Computed values

compound, space group, case, functional, remark, result, experiment
ordered In0.75Al0.25P0.5As0.5(010), #8, 4.1-Å-thick slab, PBEsol, -, ionization potential 5.38 eV, -
ordered CoSi0.25Ge0.75(010), #8, 5.5-Å-thick slab, r²SCAN, -, DOS near E_F (about ±0.2 eV) 0.865 states/eV per atom, -
HfSnO4, Cmmm, "N substituting for O (next to 2 Hf and 1 Sn), under -0.8% of biaxial strain in the (010) plane ({110} on the underlying tetragonal axes), 6.25% N", mBJ, -, cell spin magnetic moment 1 μ_B; highest spin magnetic moment among all atomic sites 0.587 μ_B, -
antimony telluride, #166, -, r²SCAN, doubtful: it includes the strain energy of another functional's geometry, formation enthalpy -0.11 eV atom⁻¹, "formation enthalpy = -56.49 kJ/mol (273 K, metal solution calorimetry)"